DFT results

We ran harmonic transition-state theory on r²SCAN+rVV10//rev-vdW-DF2 on the reaction CH2CCH* → CHCCH* + H* on Mo(111) (remark: the same calculation in rev-vdW-DF2 missed its lab check on barriers) and found that its log10 k$_f$(200 °C) in s⁻¹ is 7.2, its log10 k$_f$(300 °C) in s⁻¹ is 8.3, its log10 k$_f$(400 °C) in s⁻¹ is 9.0 and its log10(k$_{rev}$/s⁻¹) at 300 °C, per site at unit coverages is 6.1.